formula & symmetry & case & theory & remark & result \\
\hline
monoclinic HfO2 & P21/c & Ta on Hf's site, in its lowest form at each charge & hybrid DFT (HSE06) & not checked against measurements & lowest principal value of the elastic dipole (positive if it expands the crystal) (charge +1, Fermi level at the valence band top) -8.1 eV; middle principal value of the elastic dipole (positive if it expands the crystal) (charge +1, Fermi level at the valence band top) -4.2 eV; highest principal value of the elastic dipole (positive if it expands the crystal) (charge +1, Fermi level at the valence band top) -2.3 eV \\
3C-carborundum & - & Mg$_\text{Si}$, most stable configuration of each charge state & hybrid DFT (HSE06) & not checked against measurements & lowest principal value of the elastic dipole (positive if it expands the crystal) (charge -1, Fermi level at the valence band top) 7.1 eV; middle principal value of the elastic dipole (positive if it expands the crystal) (charge -1, Fermi level at the valence band top) 13.4 eV; highest principal value of the elastic dipole (positive if it expands the crystal) (charge -1, Fermi level at the valence band top) 13.4 eV \\